crystal; theory; remark; ε_s
amorphous Si39Al28P28Ba5 oxide; r²SCAN; a learned potential made the glass; 4.85
a-Al0.47Hf0.2Zr0.19Si0.14O1.765; r²SCAN; a learned potential made the glass; 12.2
amorphous Ge24Sb19Se43Te14; r²SCAN; a learned potential made the glass; 19.5
amorphous Zn49Si29Sn22 oxide; r²SCAN; a learned potential made the glass; 9.84
a-Hf0.53Ta0.36Al0.11O2.125; r²SCAN; a learned potential made the glass; 17.7
a-Sn0.42In0.27Si0.25Ga0.06O1.835; r²SCAN; a learned potential made the glass; 11.9
a-Si0.69La0.25Zn0.06O1.815; r²SCAN; a learned potential made the glass; 9.05
amorphous La33Ta29Ti20Ge18 oxide; r²SCAN; a learned potential made the glass; 19.1
a-Zn0.54Mg0.27Al0.19O1.095; r²SCAN; a learned potential made the glass; 10.9
amorphous Ca40Al37Si23 oxide; r²SCAN; a learned potential made the glass; 10.3
amorphous Si36Al35Ti22P7 oxide; r²SCAN; a learned potential made the glass; 6.79
amorphous Al55Si45 oxynitride with 28% N; r²SCAN; a learned potential made the glass; 7.54
a-Si0.59B0.24Zr0.17O1.88; r²SCAN; a learned potential made the glass; 5.70
a-Al0.57La0.22Hf0.21OxNy (N/(N+O) = 0.2); r²SCAN; a learned potential made the glass; 14.6
a-Nb0.51Ti0.49O2.255; r²SCAN; a learned potential made the glass; 28.6
amorphous Ge44Se34Te22; r²SCAN; a learned potential made the glass; 21.0